Computed values

Calculations on the IrSi(011) surface reaction cyclo[CH$_2$CH$_2$CH$_2$CH$_2$CH]* → cyclo[CH$_2$CH$_2$CH$_2$CHCH]* + H* (silicon termination, unit cell with b < a < c) with harmonic transition-state theory on r2SCAN+rVV10//rev-vdW-DF2 (remark: the same calculation in rev-vdW-DF2 missed its lab check on barriers) yield a log10 k$_{fwd}$ (s⁻¹) at 200 °C of 3.4, a log10 k$_{fwd}$ (s⁻¹) at 300 °C of 5.1, a log10 k$_{fwd}$ (s⁻¹) at 400 °C of 6.2 and a log10 of the reverse rate constant in s⁻¹ at 300 °C, per site at unit coverages of 7.1. Calculations on the dissociation of adsorbed CH$_3$CH into adsorbed CH$_3$ and adsorbed CH on the Ru/Si-terminated (110) surface of CsCl-type RuSi with harmonic transition-state theory on r2SCAN+rVV10//rev-vdW-DF2 (remark: the same calculation in rev-vdW-DF2 missed its lab check on barriers) yield a log10 k$_{fwd}$ (s⁻¹) at 200 °C of 0.6, a log10 k$_{fwd}$ (s⁻¹) at 300 °C of 2.8, a log10 k$_{fwd}$ (s⁻¹) at 400 °C of 4.3 and a log10 of the reverse rate constant in s⁻¹ at 300 °C, per site at unit coverages of 4.9.